* ScLu$_{3}$Ca$_{2}$O$_{8}$ [Cm]: MACE-MPA-0 (machine-learned potential) lowest Γ-point phonon frequency excluding acoustic modes (imaginary reported as negative) 35.79 cm^-1
* GaCu$_{2}$AuLu$_{4}$ [R-3m]: MACE-MPA-0 (machine-learned potential) lowest Γ-point phonon frequency excluding acoustic modes (imaginary reported as negative) 47.69 cm^-1